r²SCAN+U gives Ni1 O6 Pa1 Sr2 (No. 12) an opposite-spin valence band edge below the VBM of 0.63 eV and an absolute difference between majority- and minority-spin CBM energies of 1.93 eV.